RPBE on rescaled r2SCAN geometries predicts that an unsupported Ø 1.51 nm nanowire with [100] axial orientation, made of aluminium (space group Fm-3m) (45 atoms in one repeat length) (remark: this method missed its lab check on elements' work functions) has a WF of 4.10 eV.